Ga₂NP (space group P6̄m2, #187) was studied in PBE+D3(BJ) (remark: doubtful: it relaxed to a cell whose proportions differ from the given one's by over 8%), where its E_f equals 0.37 eV/atom.
Within DFT (LDA), HfGe4SiN8 (space group R3m) (remark: doubtful: it includes the strain energy of another functional's geometry) is found to have an E_f of -0.64 eV/atom.
AuIn (space group P4/mmm) (started as Cmmm) was studied in PET-OMat-S (machine-learned potential), where its E_f equals -0.13 eV/atom. In experiments on AuIn (phase not stated), the formation enthalpy is -10.8 kcal/mol (298.15 K).
Hf₂ZnSrO₆ (space group P4/mmm, #123) was studied in DFT (LDA), where its E_f equals -3.02 eV/atom.
α-quartz germanium oxide (space group P3₁21, #152) was studied in DFT-r2SCAN (remark: doubtful: it includes the strain energy of another functional's geometry), where its E_f equals -1.75 eV/atom. Experiment gives GeO2 (P3121) a formation enthalpy of -551 kJ/mol, or -1.904 eV/atom (hexagonal, 298 K).
Within DFT-PBEsol, Mn₂PBr (space group P3m1, #156) (remark: not the ground state) is found to have an E_f of 0.04 eV/atom.
AgLuSb₄O₁₂ (space group P1̄, #2) was studied in DFT-PBEsol, where its E_f equals -1.52 eV/atom.
Fe₂KS₆ (space group Fd3̄m, #227) was studied in MACE-MPA-0 (machine-learned potential) (remark: not the ground state), where its E_f equals -0.23 eV/atom.
Within AM05, PdRuCo₂Si₈ (space group Pmm2, #25) (remark: doubtful: it includes the strain energy of another functional's geometry) is found to have an E_f of -0.47 eV/atom.
Within DFT-PBEsol, diaspore (AlHO₂) (space group Pnma, #62) (remark: doubtful: it includes the strain energy of another functional's geometry) is found to have an E_f of -2.37 eV/atom. As measured, AlHO2 (Pnma) has a formation enthalpy of -2000 kJ/mol for Al2O3(H2O) (diaspore, 298 K).
Within DFT-PBEsol, PbGe₇ (space group P3m1, #156) is found to have an E_f of 0.11 eV/atom.
Within rSCAN, In₂PAs (space group P4̄m2, #115) (remark: doubtful: it includes the strain energy of another functional's geometry) is found to have an E_f of -0.38 eV/atom.